Li7VN4 [P42/nmc], neutral lithium monovacancy (next to 4 Li, 4 N and 2 V), 48 atoms per supercell, pure elements as reference / GAM (remark: doubtful: it includes the strain energy of another functional's geometry) / formation enthalpy 1.4 eV
Mg3SSe2(010) [Immm], 10.7 Å slab / PBEsol / ionization potential 5.2 eV
Ca2Zn3GaGe4 [P-4m2], neutral zinc monovacancy (5-fold site), 30 atoms per supercell, pure elements as reference / r²SCAN+D3(BJ)-ATM / formation enthalpy 0.4 eV
CuHg2GaSe4 [I-42m] / r²SCAN / a 5.831 Å / unit-cell edge length c 11.99 Å
ZrGeSSe3 [Cmc21], sheet, 2 layers / r²SCAN / calculated smallest direct gap 1.219 eV
TaPd3, (10-10) film, about 14 Å thick ({10-10} on the underlying hexagonal axes), with Au for the outermost Pd / HSE06 / workfunction 4.7 eV
Co2PdNi3(100) [C2/m], 8.2 Å slab / r²SCAN+rVV10 / calculated band gap Eg 0.0 eV
Heusler NbCo2Al [Fm-3m], scandium replacing niobium, sublattice concentration 1/8 / r²SCAN+rVV10 (remark: doubtful: it includes the strain energy of another functional's geometry) / energy of substitution 0.0 eV
Cd4ZnS5 [I-4], Br substituting for S (next to 4 Cd), 1 in 15 / PET-OMat-S (machine-learned potential) / energy of substitution 0.3 eV
RbHS [Cmcm] / HSE06 / calculated smallest direct gap 4.146 eV
SrIn2N2 [P63/mmc], neutral indium-on-strontium antisite, 40 atoms per supercell, pure elements as reference / r²SCAN+D3(BJ) (remark: doubtful) / formation enthalpy 3.3 eV
Cd2HgSeTe2 [P3m1], neutral mercury-on-cadmium antisite (next to 3 Se and 1 Te), 36 atoms per supercell, pure elements as reference / HSE06 (remark: doubtful: it includes the strain energy of another functional's geometry) / formation enthalpy 0.8 eV